Crystal & Space group & Functional & Result \\
\hline
NbTi2C3 & Pnma, no. 62 & r²SCAN & calculated density 5.90 g/cm^3; E_compound − E_competing phases -2 meV atom⁻¹; crystal binding energy relative to isolated atoms 7.34 eV atom⁻¹; D(EF) 0.25 per eV per atom \\
CoFe3 & P4/mmm, no. 123 & r²SCAN & calculated density 8.17 g/cm^3; E_compound − E_competing phases -1 meV atom⁻¹; D(EF) 0.32 per eV per atom \\